First-principles data

r²SCAN run on Pt2Sc2GeSi3 in Cm finished: real part of the dielectric function at 633 nm = 6.7, ε″(633 nm) = 23